Computed values

According to r2SCAN+rVV10, a short-circuited Ru(0001)/ZrO2(111)/Ru(0001) capacitor with a polar Pca2_1 film (6 cation planes thick, hcp Ru strained to fit the film, abrupt single-domain model, polarization counted from cubic fluorite) (remark: not checked against measurements) has a second in-plane principal strain ε2 of the electrode lattice-matched to the film (tension positive) of 0.4 % and a principal strain ε_max of the electrode constrained to the film lattice (negative if compressive) of 3.1 %.
According to r2SCAN with HSE06 band edges, P on O's site in monoclinic ZrO2 (space group P21/c) (on the 4e site with 3 Zr + 1 O neighbours at a mean 2.21 Å, in the growth that favours it most, with chemical potentials relative to the elements of -0.14 eV for P and -4.13 eV for O) (remark: not checked against measurements) has a defect formation energy of the +3 charge state for EF at the valence band edge of -5.24 eV, a defect formation energy of the +2 charge state for EF at the valence band edge of -2.07 eV, a defect formation energy of the +1 charge state for EF at the valence band edge of 0.54 eV, a defect formation energy of the 0 charge state for EF at the valence band edge of 4.12 eV, a defect formation energy of the -1 charge state for EF at the valence band edge of 7.29 eV and an energy of defect formation with the Fermi level at the gap centre of 2.57 eV.
According to r2SCAN on r2SCAN+rVV10 geometries, a free-standing (101) film of 8 cation layers cut from polar orthorhombic (Pca21) HfO2 (polar axis c, with 2 H2O taken up on each face and 1 × (H⁺ taken off on the positive face and H⁺ added on the negative face) per 36 Å² cell) (remark: not checked against measurements; sensitive to the arrangement of H) has a vacuum level difference between the polar faces (positive minus negative) of 1.46 eV.
At the HSE06 level, oxygen vacancy near the a-HfO2/a-InGaZnO4 interface (0.7 Å into the amorphous InGaZnO4 from interface 1, at a site bonded to 1 Hf + 1 In + 1 Zn) (remark: one site in one model) shows a M_tot (spin) for charge state +2 of 0.00 μ_B and a shortest Hf–In separation across the vacancy, charge state +2 of 4.03 Å.